According to PBEsol, Fe5PtPdNi3(010) surface (Amm2, orthorhombic) (d_slab = 7.2 Å) has a WF of 4.79 eV. At the PBEsol level, a sheet of CoTeI shows a WF of 5.01 eV. At the PBEsol level, FePdNi4(110) surface (C2/m, monoclinic) (d_slab = 6.4 Å) shows a WF of 4.88 eV. At the vdW-DF3-opt1 level, a thin (110)-oriented layer of NbPd2 (ca. 9 Å thick, outermost niobium exchanged for titanium) shows a WF of 4.74 eV. At the HSE03 level, Ca2PtAu(110) surface (P4/mmm, tetragonal) (d_slab = 5.0 Å) shows a WF of 2.71 eV. At the r2SCAN level, the (10-10) surface of ScZr2Zn6 (P6/mmm) (12.8 Å film) shows a WF of 4.47 eV. At the PBEsol level, a thin (110)-oriented layer of PdCd (ca. 11 Å thick, outermost cadmium exchanged for mercury) shows a WF of 4.45 eV. At the r²SCAN+SOC level, Sc2HfB6(10-10) surface (P6/mmm, hexagonal) (d_slab = 9.4 Å) shows a WF of 3.75 eV. At the MGGAC level, the (001) surface of CaIn2Ir4Sn4 (I-42m) (14.5 Å film) shows a WF of 4.98 eV. According to PBEsol, Hf3RhCo2(100) surface (Cmmm, orthorhombic) (d_slab = 4.5 Å) has a WF of 3.86 eV. According to PBEsol, the (110) surface of Sc4ZrRu5 (P4/mmm) (9.0 Å film) has a WF of 4.12 eV. At the HSE06 level, the (001) surface of La4Ag2O (I4/mmm) (15.1 Å film) shows a WF of 2.25 eV. At the WC+SOC level, the (110) surface of HfZr2Cu (P4/mmm) (11.1 Å film) shows a WF of 3.85 eV. According to r²SCAN+rVV10, WNi2Cu(110) surface (P4/mmm, tetragonal) (d_slab = 7.5 Å) has a WF of 4.76 eV. According to WC, a (001) film of Au5Ag6Ga (about 12 Å thick ({110} on the underlying tetragonal axes), with In for the outermost Ag) (remark: doubtful) has a WF of 4.22 eV. At the EV93 level, a (10-10) film of Sr2RhGa6 (about 10 Å thick (on the ordered crystal's own axes)) shows a WF of 2.37 eV. According to HSE03, Ta2WC3(001) surface (I4/mmm, tetragonal) (d_slab = 19.8 Å) (remark: doubtful) has a WF of 3.89 eV. At the PBEsol level, neutral antisite platinum on the niobium sublattice (PtNb) (site 2 of 2) in a sheet of PtSnNb2S8 (36-atom host supercell) shows a WF of 5.75 eV. According to r2SCAN, RhAuGa3(110) surface (C2/m, monoclinic) (d_slab = 13.1 Å) has a WF of 4.61 eV. According to rVV10, a nanosheet of Hf2Ti2VSe10 (C2/m, monoclinic) (1L nanosheet) has a WF of 5.62 eV. According to HSE06, Ba3Pd7In2(100) surface (C2/m, monoclinic) (d_slab = 14.0 Å) has a WF of 3.22 eV. At the rVV10 level, CaZrP(001) surface (P4/nmm, tetragonal) (d_slab = 7.7 Å) (remark: doubtful) shows a WF of 2.41 eV. At the PBEsol+SOC level, LiUN2(001) surface (I4_1/amd, tetragonal) (d_slab = 8.3 Å) (remark: doubtful) shows a WF of 2.09 eV. At the r2SCAN level, Pt2NiZn(100) surface (I4/mmm, tetragonal) (d_slab = 9.7 Å) shows a WF of 5.03 eV. At the vdW-DF3-opt1 level, Rb4Hg2O(110) surface (C2/m, monoclinic) (d_slab = 12.3 Å) shows a WF of 2.06 eV. According to vdW-DF-cx, Bi3SbTe2(010) surface (C2/c, monoclinic) (d_slab = 20.9 Å) has a WF of 3.89 eV. At the r²SCAN+SOC level, Zn2InSb2(11-20) surface (P-3m1, trigonal) (d_slab = 8.6 Å) shows a WF of 4.75 eV. According to PBEsol, a thin (001)-oriented layer of HfCrP (ca. 8 Å thick, outermost hafnium exchanged for niobium) (remark: doubtful) has a WF of 4.26 eV. At the HSE06 level, a (010) film of YPd6Zn5 (about 12 Å thick ({110} on the underlying tetragonal axes), with Li for the outermost Pd) shows a WF of 3.76 eV. According to r2SCAN, MoCr8(101) surface (I4/mmm, tetragonal) (d_slab = 10.8 Å) has a WF of 4.05 eV. At the MS-PBEl level, a thin (11-20)-oriented layer of TiMoC (film thickness ~8 Å) shows a WF of 3.18 eV. At the r2SCAN level, Zr2Nb2C3(11-20) surface (R-3m, rhombohedral) (d_slab = 6.4 Å) shows a WF of 3.22 eV.